Calculated properties

When P incorporated on the As sublattice (P_As) in As4Ba3Si2 (space group C2/c) (Wyckoff position 8f (0.25, 0.2, 0.29), at the chemical potential limit most favorable to the defect) is calculated with r2SCAN+rVV10 with HSE06 band edges, the formation energy with Fermi level in mid gap is 0.14 eV.
We ran r2SCAN+U on the (110) surface of NiTa2O6 (space group P42/mnm) (ending in 2 O over O, from the bulk band edges) and found that its ionization potential is 7.95 eV.